At the DFT-PBEsol level, the (110) Heusler MgNi2In surface (no spin) shows an E_vac − EF of 4.3 eV. At the DFT-r2SCAN level, the (111) RuIn2 surface [No. 70] shows an E_vac − EF of 4.3 eV. At the DFT-r2SCAN level, the (10-14) surface of Mg3In [R-3m] shows an E_vac − EF of 3.8 eV. At the DFT-r2SCAN level, the (100) V6IrSi surface [No. 210] shows an E_vac − EF of 4.2 eV. According to DFT-r2SCAN, the (01-12) Li3Al2 surface [No. 166] has an E_vac − EF of 3.1 eV. According to DFT-r2SCAN, the (210) Li2AuGa surface [No. 216] has an E_vac − EF of 3.5 eV. According to r2SCAN+rVV10, the (001) surface of TiTaSe [P4/nmm] has an E_vac − EF of 4.3 eV. According to DFT-r2SCAN, the (112) Cu4Au3Al surface [No. 123] has an E_vac − EF of 5.0 eV. According to DFT-r2SCAN, the (001) surface of BaRu2Sb2 [I4/mmm] has an E_vac − EF of 1.6 eV. At the DFT-r2SCAN level, the (110) HoZrAl4 surface [No. 216] shows an E_vac − EF of 4.1 eV. According to DFT-r2SCAN, the (10-13) ScBC surface [No. 194] has an E_vac − EF of 3.4 eV. At the r2SCAN+rVV10 level, the (210) YPdZn surface [No. 62] shows an E_vac − EF of 3.8 eV. According to r2SCAN+rVV10, the (221) surface of YHg [Pm-3m] has an E_vac − EF of 3.5 eV. At the r2SCAN+rVV10 level, the (331) YbAu2In surface [No. 225] shows an E_vac − EF of 4.0 eV. At the DFT-r2SCAN level, the (331) Tb2PdAg surface [No. 225] shows an E_vac − EF of 3.1 eV. According to DFT-r2SCAN, the (21-31) SrCu3Si2 surface [No. 191] has an E_vac − EF of 3.4 eV.